According to PBEsol on HSE06 geometries, the Te-vacancy pair (Te_P–Vac_P) in zinc-blende gallium phosphide (charge +1, spin 1/2, about C1 symmetry, nucleus: P with 4 Ga at 2.35 to 2.38 Å, 2.38 Å from the atom with the most spin) (remark: this charge is never the stable one; the isotropic part lacks core polarization; in a test radical the isotropic part was over 25% off the all-electron value) has a ³¹P isotropic hyperfine interaction a_iso of 76.7 MHz and a ³¹P anisotropic hyperfine coupling constant b (A∥ = a + 2b) of 13.5 MHz.